Formula, System, Functional, Al-C distance (breaking bond) [Å], Al-C Mayer bond order (breaking bond), H-Si distance (breaking bond) [Å], H-Si Mayer bond order (breaking bond), Al-Si distance (forming bond) [Å], Al-Si Mayer bond order (forming bond)
transition structure for gas-phase silyl-group transfer between Al(CH₃)₂Cl and SiH₂Cl₂ to form Al(SiHCl₂)(CH₃)Cl and CH₄, reaction path with spin multiplicity 1, ωB97X-D3(BJ), 2.08, 0.71, 1.85, 0.39, 2.63, 0.39